Simulation summary

| Compound | Symmetry | Functional | Calculated band gap [eV] |
|---|---|---|---|
| Ba2PtH6 | Cmce | HSE06 hybrid DFT | 2.69 |
| TlCrSn2Cl8 | P-1 | r²SCAN+U+rVV10 | 2.00 |